Simulation summary

According to r2SCAN, H migration by the interstitial mechanism in MoSi2 (I4/mmm) (at the highest saddle for diffusion in three dimensions, H next to 2 Si) has a d_min(H-Si) of 1.56 Å, a distance between the H atom and the closest Si site of the perfect lattice of 1.31 Å and a hydrogen hopping distance of 2.10 Å.